At the PBE0-D3(BJ)//ωB97X-D3(BJ) level, the abstraction AlCl3(g) + CH3(g) → AlCl2(g) + CH3Cl(g) (remark: the same calculation in ωB97M-V missed its lab check on activation energies; the saddle lies below the separated products) shows a Δ‡H at 298 K (doublet PES, referenced to separated reactants) of 101.0 kJ/mol.
At the ωB97M(2)//PBE0-D3(BJ) level, the gas-phase reaction Cr(acac)3 + NH3 → Cr(NH2)(acac)2 + Hacac (acac: acetylacetonato) (remark: not checked against measurements; the saddle lies below the separated products; the barrier from the reactants' complex may be much higher) shows a Δ‡H (one step, 298 K, from separated reactants) of 133.4 kJ/mol.